Formula & Case & Method & Remark & ε(+1/0) − E_VBM, In0.5Ga0.5As [eV] & ε(0/-1) − E_VBM, In0.5Ga0.5As [eV] \\
\hline
N added to a regular As-As bond near the interface of Al2O3 on the As-terminated (001) face of In0.5Ga0.5As & 1.2 Å deep in In0.5Ga0.5As, interface 1, top As-terminated In0.5Ga0.5As(001)/Al2O3 interface & HISS & one site in one model; a metastable level in HSE06; includes a wider rearrangement of the stack; the same calculation in HSE06 missed its lab check & 0.21 & 0.46 \\